Q: What does HISS give for a V_Ge center in the near-interface region of SiO2-on-Si0.75Ge0.25(110) with Si0.75Ge0.25 strained in plane to Si (2.8 Å into the Si0.75Ge0.25 from interface 1, at a site bonded to 4 Si) (remark: one site in one model; includes a wider rearrangement of the stack; not converged with the cell's size; the same calculation in HSE06 missed its lab check)?
A: The thermodynamic charge transition level ε(0/-1) referenced to the Si0.75Ge0.25 valence band maximum is 0.83 eV.

Q: What does TASK give for Te on Si's site near the interface of pseudomorphic Si0.75Ge0.25 on Si(001) (2.0 Å into the Si from interface 1, at a site bonded to 4 Si) (remark: one site in one model; the same calculation in HSE06 missed its lab check)?
A: The thermodynamic charge transition level ε(+2/+1) referenced to the Si0.75Ge0.25 valence band maximum is 0.32 eV and the thermodynamic charge transition level ε(+1/0) referenced to the Si0.75Ge0.25 valence band maximum is 0.62 eV.

Task: estimate the hybrid DFT (HSE06) result for S_Si near the interface of HfO2/SiO2 on Si-strained Si0.75Ge0.25(001) (2.5 Å into the Si0.75Ge0.25 from interface 1, the upper (001) face of Si0.75Ge0.25 against SiO2) (remark: one site in one model; includes a wider rearrangement of the stack; this method missed its lab check).
Answer: thermodynamic charge transition level ε(+2/+1) referenced to the Si0.75Ge0.25 valence band maximum 0.03 eV and thermodynamic charge transition level ε(+1/0) referenced to the Si0.75Ge0.25 valence band maximum 0.63 eV